Calculated properties

Crystal, System, Functional, Remark, Result
amorphous InGaZnO4 of low density (4.75 g/cm³), "O atom (bonded to 3 In and 1 Zn; 2.91 Å from the defect) at interstitial H (charge +1; as a hydroxyl; nearest metals Zn at 2.3 Å, Zn at 2.4 Å, In at 2.6 Å, Zn at 2.7 Å and Ga at 2.9 Å)", HSE06 on r2SCAN geometries, such values missed their lab check; a learned potential made the glass, quadrupole coupling C_Q of ¹⁷O -3.19 MHz
a-SiO2 with a surface OH coverage of 4.1 per nm², "bis(ethylcyclopentadienyl)ruthenium adsorbed on a full inhibitor layer of HCOOH (bound by HCOOH + OH* → CHO2* + H2O; 4.1 per nm²), less one molecule per cell,, 1.45 nm² surface unit cell, gas-phase pressure of 10 Pa", transition-state theory on rev-vdW-DF2//r2SCAN+rVV10, not checked against measurements; one patch of a glass that a learned potential made; the slab has a lower form; with estimated vibrations, "log10 of the equilibrium fractional coverage by the intact molecule, ignoring reactions (250 °C) -7.9"
unsupported (100) nanosheet comprising 8 cationic layers of t-HfO2 (P42/nmc), "indexing cell: 3.6 × 3.6 × 5.2 Å, surface substitution: O → 2 F, count on each face: 2 per 37 Å² cell", r2SCAN+rVV10, not checked against measurements; it may have no barrier to the lower form; only metastable, "mean cation Bader charge in cation layer 1 (counted from the surface, mean of both faces) 2.68 e; mean cation Bader charge in cation layer 2 (counted from the surface, mean of both faces) 2.70 e; mean cation Bader charge in cation layer 3 (counted from the surface, mean of both faces) 2.68 e; mean cation Bader charge in cation layer 4 (counted from the surface, mean of both faces) 2.68 e"
the reaction Zn(C2H5)2F* + MoO2F* → MoO2(C2H5)F* + Zn(C2H5)F* on Mo(110), -, rev-vdW-DF2, "this method missed its lab check; a bond is so stretched that an adsorbate may be little more than its pieces; the barrier may be far too high, as the path may not begin at the reactant's lowest pose; only an estimate, as no saddle converged", activation barrier from the separately adsorbed reactants 1.16 eV
Ru(dmbd)(CO)3 adsorbed on Ru(0001) precovered with 10.1 H per nm², "1.59 nm² cell, dmbd: 2,3-dimethylbutadiene", optB88-vdW//rev-vdW-DF2, the same calculation in rev-vdW-DF2 missed its lab check on clean surfaces; the search may have missed a lower arrangement of the layer, adsorption energy (negative if bound) -3.04 eV
Si(100)-(2×1):H with one H on each dimer atom, "etch step (*Si)2SiF2 + HF(g) → (*Si)SiF3 + *SiH (HF breaking the Si-Si back bond; once the site has reacted with 1 HF), simulation cell with a 1.18 nm² cross-section parallel to the surface", transition-state theory on RPBE//r2SCAN+rVV10, r2SCAN+rVV10 missed its lab check on barriers, "log10 of the rate of crossing the barrier in s⁻¹ (from the gas at 1 Torr, per free site, 25 °C) -21.8; log10 of the rate of crossing the barrier in s⁻¹ (from the gas at 1 Torr, per free site, 250 °C) -11.2; log10 of the rate of crossing the barrier in s⁻¹ (from the gas at 1 Torr, per free site, 600 °C) -5.5"